DFT results

compound; space group; case; theory; remark; result
Cu₂SnGeO₄; P3̄m1, #164; -; MACE-MPA-0 (machine-learned potential); -; "shear modulus (Hill average) 29.84 GPa; Young's modulus (Hill average) 81.83 GPa; elastic constant C11 129.6 GPa; elastic constant C12 66.55 GPa; elastic constant C13 89.23 GPa; elastic constant C33 278.2 GPa"
SrCaCu2O4; P4/mmm; +1% biaxial strain in the (001) plane, other dimensions held; PBE; -; "density of states within about 0.2 eV of the Fermi level 0.193 states/eV per atom; energy relative to the unstrained cell 3.132 meV/atom; mean in-plane stress, positive in tension 3.644 GPa"
TiV2NbO8; Cmm2; +3% shear strain between [001] and [100]; r²SCAN+rVV10; -; magnetic moment 0.25 μB per atom
Cu₅Ge₂; R3̄m, #166; -; PBE; -; "lattice constant a 4.126 Å; lattice constant c 20.04 Å; density 7.804 g/cm³; mean distance to the nearest neighbour 2.479 Å; shortest distance from Ge to its first shell of neighbours 2.451 Å; longest distance from Ge to its first shell of neighbours 2.920 Å"
HfZrSn₂Te₈; -; free-standing 2D crystal, +0.75% biaxial strain in its plane; PET-OMat-S (machine-learned potential); -; "energy relative to the unstrained cell 0.764 meV/atom; mean in-plane stress, positive in tension 0.334 N/m"
Cd₄MnS₅; R3m, #160; -3% biaxial strain in the (0001) plane, other dimensions held; WC; -; magnetic moment 0.50 μB per atom
InAl₂Sb₂As; Imm2, #44; -; PBEsol; -; "lattice constant a 4.349 Å; lattice constant b 12.95 Å; lattice constant c 6.124 Å; density 4.693 g/cm³; mean distance to the nearest neighbour 2.560 Å"
CsBa₂AsBr₂; P6̄m2, #187; +1.5% biaxial strain in the (0001) plane, other dimensions held; PBE; doubtful; mean electronic relative permittivity 4.716
Li₂TaNbO₆; C2, #5; +3% uniaxial strain along [001]; PW91; doubtful; electron effective mass 5.93 electron masses
In₄PSb₃; P4̄m2, #115; -; PBEsol; -; "density 5.515 g/cm³; mean distance to the nearest neighbour 2.735 Å; lattice constant a 4.499 Å; lattice constant c 12.72 Å; mean distance from the P site to its 4 nearest neighbours 2.625 Å"
NbW; Cmmm; -0.75% uniaxial strain along [010]; PBEsol; without LO-TO splitting; highest zone-center phonon 236 cm⁻¹
Rb₅Au₃; P3m1, #156; -; PET-OMAD-S (machine-learned potential); -; formation energy -0.01 eV per atom